Computed values

HSE06+D3(BJ) predicts that interstitial oxygen close to the interface of a-SiO<sub>2</sub> on 1L MoS<sub>2</sub> (0.1 Å into the monolayer MoS2 from interface 1, bonded to 1 S at charge 0, bonded to 1 S at charge -2) (remark: one site in one model; one charge is only metastable; a charge may be bound only by the small cell; this method missed its lab check) has a vertical level for charge -1 → 0 above the VBM of monolayer MoS<sub>2</sub> of 1.79 eV, a lattice relaxation energy following the vertical -1 → 0 transition of 0.43 eV and a ΔQ = (Σ m<sub>i</sub> ΔR_i²)^½ between charge states 0 and -1 of 4.3 amu^½ Å.
HSE06+D3(BJ) predicts that a vacant O site near the amorphous Al<sub>2</sub>O<sub>3</sub>/monolayer MoS<sub>2</sub> interface (a-Al<sub>2</sub>O<sub>3</sub> side, 6.3 Å from interface 2, site with 3 Al nearest neighbors) (remark: one site in one model; one charge is only metastable; includes a wider rearrangement of the stack; not converged with the cell's size; an unsure charge correction; a lower structure may be missing; this method missed its lab check; includes rebonding) has a vertical level for charge +1 → +2 above the VBM of monolayer MoS<sub>2</sub> of 0.11 eV, a lattice relaxation energy following the vertical +1 → +2 transition of 4.56 eV and a ΔQ = (Σ m<sub>i</sub> ΔR_i²)^½ between charge states +2 and +1 of 12.6 amu^½ Å.